Computed values

Compound & Space group & System & Functional & Remark & Result \\
\hline
amorphous mixed oxide of indium, gallium and zinc in the atomic proportions 1:4:1 & - & Ga atom (bonded to 4 O at 1.81 to 1.92 Å) (the lower in coupling of 2 such), non-defective cell, melt-quench realization 3 & LAK on r2SCAN geometries & such values missed their lab check; a learned potential made the glass & C_Q (e²qQ/h) of ⁷¹Ga -19.5 MHz \\
amorphous mixed oxide of indium, gallium and zinc in the atomic proportions 4:1:1 & - & O atom (bonded to 2 In, 1 Ga and 1 Zn; 3.03 Å from the defect) at interstitial H (charge -1; as H on metal; nearest metals In at 1.8 Å, In at 2.1 Å, Zn at 3.0 Å, In at 3.1 Å and In at 3.4 Å) & r2SCAN & such values missed their lab check; a learned potential made the glass; usually not the lowest form at this charge & ¹⁷O quadrupolar coupling constant C_Q 3.58 MHz; ηQ 0.62 \\
planar-constrained hexagonal h-AlN with 16.7% of the cations replaced by Mg and 16.7% by Ge & - & fully relaxed Al₃₂Mg₈Ge₈N₄₈ supercell, one special quasi-random structure & HSE06 on r2SCAN+rVV10 geometries & not checked against measurements & energy relative to the wurtzite phase 252.3 meV per formula unit \\
silicon-I & - & nearest-neighbor Coᵢ–Ga_Si pair, charge 0, spin 1, about C3v symmetry, nucleus: Ga with 4 Si at 2.35 to 2.45 Å and 1 Co at 2.43 Å, part of the defect, 2.43 Å from the atom with the most spin & DD-PBE0 on HSE06 geometries & - & Voronoi spin population of the atom 0.072 electrons \\
Cl-covered Ge(001)-2×1 & - & reaction SiH3(g) + Cl* → SiH3Cl(g) (abstraction by a radical) at a surface Sn atom next to Ge, 2.56 nm² cell & HSE06-D3(BJ)//r2SCAN+rVV10 with a CCSD(T) cluster correction & r2SCAN+rVV10 missed its lab check on barriers; no saddle was found & max(Ej − Ei) over all states i and later states j of the reaction path, including the desorbed state 0.32 eV \\
hydroxylated (101) face of α-cristobalite SiO₂ with 4.9 OH nm⁻² present as single silanols & - & band of the C-H stretch of CH3 bonded to N (one mode per cell) at the reacting site after the step Hf-O-H* + SiH(NMe2)3 → Hf-O-SiH(NMe2)2* + HNMe2 (earlier: HfCl4 binds at O-H and loses Cl as HCl, then H2O replaces the grafted group's Cl with OH, releasing HCl (three times)), 1.6 nm² per periodic cell & PBEsol & not checked against measurements; the product may have lower forms & IR intensity per cell with the field normal to the surface 1.1 km/mol \\
ZrSiO4 & I41/amd & F on O's site next to a vacancy of O, charge -2, spin 1/2, about Cs symmetry, nucleus: F with 2 Zr at 2.08 to 2.26 Å, part of the defect, 4.32 Å from the atom with the most spin & PBEsol on HSE06 geometries & - & Voronoi spin population of the atom 0.000 electrons \\
α-PbO₂-structured TiO₂ with 1 Sc_Ti and 1 Sb_Ti substitutions in 16 formula units & - & space group P1, fully optimized lattice, most stable atomic arrangement found & r2SCAN+rVV10 & not checked against measurements; the α-PbO2-type cell's phonons weren't tested & mean Ti–X distance (X = bonded atom) 1.940 angstrom; effective coordination number (ECN) of titanium 5.5; mean Sb–X distance (X = bonded atom) 1.984 angstrom; effective coordination number (ECN) of antimony 6; mean Sc–X distance (X = bonded atom) 2.076 angstrom; effective coordination number (ECN) of scandium 5.9 \\
second transition state in the aqueous cleavage of the In-O bond of In(OH)2(H2O)-OGa(OH)2(H2O) (a cluster model of an oxide of In, Ga, Zn or Sn, such as IGZO or ITO) by HF with H3O⁺ & - & 3 further explicit waters, etchant at 1 mol/L, its parts already together, a path on which the metal first binds the new group; at this point: In-O breaks & ωB97M-V/SMD//B3LYP-D4 & - & Wiberg index of the scissile In–O bond to the leaving group 0.13 \\
β-Ga2O3 & C2/m & In on Ga's site next to a vacancy of Ga, charge -3, on the Ga site with 4 O at 1.84 to 1.87 Å, the Ga site with 4 O at 1.84 to 1.87 Å, the Ga site with 4 O at 1.84 to 1.87 Å and the Ga site with 6 O at 1.94 to 2.08 Å, atom: O with 3 Ga at 1.98 to 2.02 Å and 1 In at 2.11 Å, 1.9 Å from the defect & r2SCAN ΔSCF & such values missed their lab check & oxygen 1s core-electron binding energy minus its value at the same site in the defect-free lattice -1.50 eV; O 1s core-level shift with respect to the site-averaged pristine bulk value -1.39 eV; initial-state contribution to the O 1s core-level shift relative to the same site in the perfect crystal -1.51 eV; ΔEB(O 1s) due to final-state effects (vs. the same site in the pristine host) 0.01 eV \\
SiH₃N(CH₃)₂(ads) → N(CH₃)₂(ads) + SiH₃(ads) on iPr-dad-precovered Co/Si-terminated CoSi(100) (0.6 iPr-dad per nm²) & - & 1.56 nm² cell, iPr-dad: 1,4-diisopropyl-1,4-diazabutadiene & r2SCAN+rVV10//rev-vdW-DF2 & the same calculation in rev-vdW-DF2 missed its lab check on clean surfaces' barriers; the energy of spin polarization is rev-vdW-DF2's; only an estimate, as no saddle converged; the slab's lower magnetic state isn't used; the clean surface's cell may differ in width & ETS(covered) − ETS(clean), both relative to the gas phase 0.29 eV \\
reaction Al(dmap)(CH3)2* → Al(CH3)2* + dmap* on Ni(111) & - & dmap: 1-dimethylamino-2-propoxide & optB88-vdW//rev-vdW-DF2 & the same calculation in rev-vdW-DF2 missed its lab check; a pose with a barely broken bond is lower; only an estimate, as no saddle converged; further bonds break past the saddle & Ea from the adsorbed reactant 1.26 eV \\
cubic indium sesquioxide & - & nearest-neighbor N_O–Mo_In pair, lowest formation energy configuration for each q & r2SCAN & not checked against measurements & lowest principal value of the force dipole tensor at defect charge q = +2, Fermi level at the top of the valence band (positive when it dilates the crystal) -2.9 eV; median eigenvalue of Pij for q = +2 and EF = Ev (positive = lattice expansion) -2.3 eV; maximum eigenvalue of the elastic dipole tensor Pij for q = +2 and EF = E_VBM (positive = expansive) 1.2 eV \\
In-Ga-O in the amorphous phase (In:Ga at. ratio 1:2) & - & O atom (bonded to 1 In and 2 Ga at 1.85 to 2.13 Å), non-defective cell, melt-quench realization 5 & LAK on r2SCAN geometries & such values missed their lab check; a learned potential made the glass & ¹⁷O quadrupolar coupling constant C_Q -4.83 MHz \\
hydroxylated m-HfO₂(-111) with 2.3 terminal and 2.3 bridging OH groups per nm² & - & band of the Si-O stretch of O bonded to two Hf and Si (one mode per cell) at the reacting site after the step O-H* + SiMe3(NMe2) → O-SiMe3* + HNMe2, 1.3 nm² per periodic cell & rev-vdW-DF2 & not checked against measurements; the product may have lower forms & IR intensity per cell with the field normal to the surface 180 km/mol \\
C interstitial defect in the vicinity of the nitrided SiO₂/4H-SiC{0001} polar-face interface & - & 0.6 Å into the amorphous SiO2 from interface 2, the C face, (000-1), of 4H-SiC against nitrided SiO2, bonded to 1 N + 1 O + 1 Si at charge +2, bonded to 1 N + 1 O + 2 Si at charge -2, Fermi level at the VBM of 4H-SiC, against graphite & r2SCAN & one site in one model; not checked against measurements & formation energy, charge state +2 3.78 eV \\